PET-MAD corrected by r²SCAN, by classical dynamics predicts that magnesium silicide (MgSi23) (Pm-3n) (temperature: 1200) has a linear thermal expansivity α averaged over 300–1200 K in molecular dynamics with a DFT-corrected ML force field of 5.6 ppm/°C.
r²SCAN+DMFT at 600 K with J = 0.6 eV and a fixed double counting gives Fe2Co3Ga intermetallic (P-3m1) (j: 0.6, double counting: fixed, bands: r2scan, kelvin: 600) a relative change in ρ at one-tenth of the assumed scattering rate of 7 %, a DMFT-calculated S²/ρ in the PM phase at 600 K of 1.7 μW/(cm K²) and an electronic thermal conductivity κ_e in the paramagnetic state at 600 K from DMFT of 12.1 W m-1 K-1.
G0W0 from r²SCAN gives hafnium zirconium oxide (HfZr2O) (Pnna) an inelastic lifetime τ of 2 eV electrons in the G0W0 approximation of 5.2 fs, a G0W0 electron inelastic mean free path at 2 eV of 1.3 nm, a G0W0 electron inelastic mean free path at 5 eV of 0.3 nm, a quasihole lifetime at 2 eV from one-shot GW of 3.4 fs and a hot-hole inelastic mean free path λ_h at 2 eV from one-shot GW of 0.6 nm.
r²SCAN gives Zn2NiTa2O8 (C2/c) a formation energy of -2.36 eV atom⁻¹.